Calculated properties

When Ca3Pd4Ga7 (space group C2/m) is calculated with r2SCAN meta-GGA, the reflectance (450 nm) is 62 %, the reflectance (550 nm) is 67 %, the reflectance (633 nm) is 67 % and the reflectance (650 nm) is 66 %.

When Sn$_{2}$GaBa (space group P2$_{1}$/m) is calculated with r2SCAN meta-GGA, the reflectance (450 nm) is 57 %, the reflectance (550 nm) is 52 %, the reflectance (633 nm) is 50 % and the reflectance (650 nm) is 50 %.

When InMn$_{2}$C (space group P6$_{3}$/mmc) is calculated with r2SCAN meta-GGA, the reflectance (450 nm) is 49 %, the reflectance (550 nm) is 51 %, the reflectance (633 nm) is 53 % and the reflectance (650 nm) is 52 %.

We ran r2SCAN meta-GGA on VRhO$_{4}$ (space group Cmmm) and found that its reflectance (450 nm) is 31 %, its reflectance (550 nm) is 36 %, its reflectance (633 nm) is 39 % and its reflectance (650 nm) is 38 %.